Simulation summary

* slab model of the monoclinic Hf0.5Zr0.5O2 (100) surface (P21/c, free-standing, 6 cation layers), Hf and Zr in alternate planes, with 1 H2O taken up on each face per 27 Å² cell: r2SCAN on r2SCAN+rVV10 geometries (remark: the same calculation in r2SCAN+rVV10 missed its lab check) specific surface energy (mean of both faces, relative to the crystal and free H2O at 0 K) 0.76 J/m², binding energy per adsorbed H2O relative to the pristine film (negative for favorable binding) -1.837 eV
* a free-standing (100) film of 5 cation layers cut from α-PbO2-type (Pbcn) TiO2, indexed on a 4.5 × 5.5 × 4.9 Å cell, bare: one-shot HSE06 on r2SCAN+rVV10 orbitals and geometries (remark: not checked against measurements) specific surface energy (mean of both faces) 1.28 J/m²
* a free-standing (-111) film of 5 cation layers cut from monoclinic (P21/c) ZrO2, with 1 H2O taken up on each face per 44 Å² cell: one-shot HSE06 on r2SCAN+rVV10 orbitals and geometries (remark: the same calculation in r2SCAN+rVV10 missed its lab check) specific surface energy (mean of both faces, relative to the crystal and free H2O at 0 K) 0.62 J/m², binding energy per adsorbed H2O relative to the pristine film (negative for favorable binding) -1.170 eV
* slab model of the monoclinic HfO2 (-111) surface (P21/c, free-standing, 5 cation layers), with 1 H2O taken up on each face per 44 Å² cell: r2SCAN on r2SCAN+rVV10 geometries (remark: the same calculation in r2SCAN+rVV10 missed its lab check) specific surface energy (mean of both faces, relative to the crystal and free H2O at 0 K) 0.70 J/m², binding energy per adsorbed H2O relative to the pristine film (negative for favorable binding) -1.534 eV
* HfSi (hafnium monosilicide) [Pnma], (1 1 0) face, outer planes as cut: Si/Hf/Hf/Si at depths of 0.0/0.4/0.9/1.4 Å, axes: 6.9 × 3.8 × 5.2 Å: rev-vdW-DF2 (remark: not checked against measurements) specific surface energy 2.05 J/m²
* wurtzite AlN (10-10) slab model (space group P63mc, 4 cation layers, no substrate), bare: one-shot HSE06 on r2SCAN+rVV10 orbitals and geometries (remark: not checked against measurements) specific surface energy (mean of both faces) 2.36 J/m², E − E_bulk(wurtzite, P63mc) 568.0 meV per cation
* TaSi2 (tantalum disilicide) [P6422], (10-11) face, outer planes as cut: Si/Si/Si/TaSi at depths of 0.0/0.1/0.7/1.2 Å: RPBE//rev-vdW-DF2 (remark: not checked against measurements) specific surface energy (at mid-range chemical potentials) 1.82 J/m²
* VAl3 (vanadium trialuminide) [I4/mmm], (1 1 0) face, outer planes as cut: Al2/AlV/Al2/AlV at depths of 0.0/1.3/2.7/4.0 Å, axes: 3.8 × 3.8 × 8.3 Å: rev-vdW-DF2 (remark: not checked against measurements) specific surface energy (at mid-range chemical potentials) 1.49 J/m², specific surface energy (Al-poor limit) 1.62 J/m², specific surface energy (Al-rich limit) 1.36 J/m²
* Rh2Si (1 0 2) [Pnma], outer planes as cut: Rh/Rh/Rh/Rh at depths of 0.0/0.5/0.9/1.1 Å, axes: 5.5 × 3.9 × 7.4 Å: RPBE//rev-vdW-DF2 (remark: not checked against measurements) specific surface energy (at mid-range chemical potentials) 2.48 J/m²
* TiN (titanium(III) nitride) [Fm-3m], (1 5 3) face, unreconstructed, vicinal to N-ended (111), second lowest-energy edge termination in PBEsol at midway chemical potentials, whose least coordinated atom is N with 2 neighbours, stoichiometric: LDA on rescaled PBEsol geometries (remark: not checked against measurements; may include a rearrangement that the flat terrace's cell can't make) specific surface energy (chemical potentials midway between the pure elements' limits) 4.31 J/m²